Calculated properties

1. PtRu$_3$ in Pm$\bar{3}$m, neutral Pt vacancy, 32-atom cell, Pt-rich: PBEsol (remark: doubtful) formation enthalpy 3.72 eV
2. AsIn$_2$P in P$\bar{4}$m2: r²SCAN+D3(BJ) excess enthalpy over a mechanical mixture of F$\bar{4}$3m InP and F$\bar{4}$3m InAs 5.545 meV atom⁻¹
3. HgTe$_4$Zn$_3$ in P$\bar{4}$3m: PBEsol calculated density 6.424 g/cm³, average nearest-neighbor distance 2.653 Å, cell parameter a 6.167 Å, average distance between Hg and its 4 nearest neighbours 2.783 Å, average distance between Zn and its 4 nearest neighbours 2.635 Å
4. Mn2ZnAl in P4/mmm: PET-OMat-S (machine-learned potential) min. optical phonon freq. at Γ (imag. as negative) 162.0 cm^-1
5. Al$_2$PSb in P3m1, (11$\bar{2}$0)-oriented surface, 14.3 Å film: HSE06@PBE calculated E$_g$ (direct) 1.580 eV
6. Al$_5$As$_2$P$_3$ in Imm2, (100)-oriented surface, 7.9 Å film: r2SCAN calculated E$_g$ (direct) 1.684 eV
7. SnHfSi2O8 in Imm2: HSE06@PBE calculated bandgap 4.48 eV
8. CdMgSTe in P3m1: PBEsol cell parameter a 4.324 Å, cell parameter along the c axis 7.050 Å, calculated density 4.311 g/cm³, average nearest-neighbor distance 2.548 Å, min. internuclear distance 2.434 Å